tetragonal Co4CdIn3 [P4/mmm, tetragonal], keeping the Co4ZnIn3 lattice by PBEsol+SOC → N(E) within ~0.2 eV of EF 0.587 states/eV per atom